Within r2SCAN on r2SCAN+rVV10 geometries, a surface Cu atom (bonded to H and 8 Cu, and to Cl of the adsorbate; 0.1 Å above the adsorbate-free surface's top heavy atom) beside reacted HCl (split into Cl (on Cu) and H (on Cu)) on clean Cu(100) surface (adsorbate coverage of 0.99 per nm²) (remark: other products may be lower) is found to have a Bader charge of Cu (ground state) of 0.20 e and a Bader charge of Cu (with the core hole, counting its charge) of 0.70 e.